At the WC level, rhombohedral ZrSc2SrO6 (space group R32, no. 155) shows a calculated band gap of 3.07 eV.
At the r2SCAN+rVV10 level, rhombohedral NbBiNa2O6 (space group R3, no. 146) (at the lattice parameters of Na2TaNbO6) shows a calculated band gap of 1.91 eV.
According to PW91, rhombohedral PdMn (space group R-3m, no. 166) (remark: not the ground state) has a calculated band gap of 0.00 eV. Experimentally, PdMn (P4/mmm) has a band gap of 0 eV (metallic, no gap).
According to HSE06@PBE, an isolated sheet of GaInSe2 (at the lattice parameters of InGaS2) has a calculated band gap of 2.50 eV.